First-principles data

formula	case	method	remark	result
melt-quenched amorphous C-H (48 at.% H, balance C, ρ = 1.716 g/cm³)	-	r²SCAN+rVV10	a learned potential made the glass	scalar pressure P 7.0 GPa
amorphous Ga17Sb15Te62Se6	-	r²SCAN+rVV10	a learned potential made the glass; this method failed its lab check; its conductivities tend to be low	AF thermal conductivity at 100 K 0.134 W m-1 K-1; AF thermal conductivity at 150 K 0.139 W m-1 K-1; AF thermal conductivity at 200 K 0.141 W m-1 K-1; AF thermal conductivity at 250 K 0.142 W m-1 K-1; AF thermal conductivity at 400 K 0.143 W m-1 K-1; AF thermal conductivity at 500 K 0.143 W m-1 K-1
melt-quenched amorphous In–O (40 at.% In and 60 at.% O)	Ni at an interstitial site	hybrid DFT (HSE06)	this method failed its lab check; a learned potential made the glass; only 2 of 6 sites gave a value	σ of ε(+2/+1) − E_VBM over sites 0.26 eV
amorphous Ta87La7Hf6 oxide	-	r²SCAN+rVV10	a learned potential made the glass	density 7.67 g/cm^3
a-Cu–Zr (75 at.% Cu and 25 at.% Zr)	-	DFT (r2SCAN)	a learned potential made the glass; some cells are partly ordered	density 8.11 g/cm^3
melt-quenched amorphous silicon strontium lanthanum oxynitride (Sr/(Si+Sr+La) = 0.19, La/(Si+Sr+La) = 0.1, N/(N+O) = 0.63)	-	r²SCAN+rVV10	a learned potential made the glass	isochoric specific heat capacity from harmonic phonons at 500 K 0.676 J/(g K); isochoric specific heat capacity from harmonic phonons at 600 K 0.715 J/(g K)
melt-quenched amorphous hafnium zirconium aluminum oxynitride (Zr/(Hf+Zr+Al) = 0.36, Al/(Hf+Zr+Al) = 0.18, N/(N+O) = 0.13)	-	r²SCAN+rVV10	a learned potential made the glass	density 7.18 g/cm^3
amorphous Zr55Co45	-	DFT (r2SCAN)	a learned potential made the glass	density 7.46 g/cm^3